Computed values

## monoclinic HfO2(001) on amorphous SiO2, Hf atom (bonded to 1 H at 1.99 Å and 7 O at 2.07 to 2.39 Å; bonded to the added H; 4.2 Å into the monoclinic HfO2 from the interface) at interstitial H (charge -1; 4.5 Å into the monoclinic HfO2 from the interface) in a stack
HSE06 results
remark: one small model of the interface
q_IAO(Hf) in the ground state: 1.47 e